ZrTi2 intermetallic (No. 191) by DFT (r2SCAN) -> theoretical density 5.27 g/cm^3, formation energy with respect to competing phases 32 meV atom⁻¹, crystal binding energy relative to isolated atoms 4.97 eV/atom, D(E_F) 0.80 per eV per atom
niobium vanadium ruthenium boride (Nb2VRu5B2) (No. 127) by DFT (r2SCAN) -> theoretical density 9.96 g/cm^3, crystal binding energy relative to isolated atoms 6.69 eV/atom, D(E_F) 0.225 per eV per atom
NaYSe2 (R-3m) by DFT (r2SCAN) -> theoretical density 4.38 g/cm^3, formation energy with respect to competing phases -147 meV atom⁻¹, crystal binding energy relative to isolated atoms 4.56 eV/atom
Ag1 Cd1 Cu1 Se4 Si1 (No. 82) by DFT (r2SCAN) -> theoretical density 5.44 g/cm^3, formation energy with respect to competing phases 12 meV atom⁻¹, crystal binding energy relative to isolated atoms 3.28 eV/atom
Zr5C4 (R-3m) by DFT (r2SCAN) -> theoretical density 6.38 g/cm^3, formation energy with respect to competing phases 51 meV atom⁻¹, crystal binding energy relative to isolated atoms 7.44 eV/atom, D(E_F) 0.36 per eV per atom
hafnium tantalum carbide (Hf2Ta2C3) (No. 12) by DFT (r2SCAN) -> theoretical density 13.48 g/cm^3, crystal binding energy relative to isolated atoms 8.24 eV/atom, D(E_F) 0.28 per eV per atom
CsTh2(PO4)3 (C2/c) by DFT (r2SCAN) -> theoretical density 5.84 g/cm^3, formation energy with respect to competing phases -40 meV atom⁻¹, crystal binding energy relative to isolated atoms 6.28 eV/atom [experiment: CsTh2(PO4)3 (monoclinic, Cc): density = 6.014 g/cm³ (X-ray diffraction)]
alpha-copper pyrovanadate by DFT (r2SCAN) -> theoretical density 4.03 g/cm^3, formation energy with respect to competing phases 8 meV atom⁻¹, crystal binding energy relative to isolated atoms 5.25 eV/atom [experiment: density = 3.969 g/cm³ (α, single crystal, measured density)]